Computed values

1. orthorhombic ScTaO4 (space group No. 36): DFT (PBEsol) maximum phonon frequency at Γ (simulation cell) 960.2 1/cm
2. B2 NiAl: PET-OMat-S (machine-learned potential) maximum phonon frequency at Γ (simulation cell) 347.4 1/cm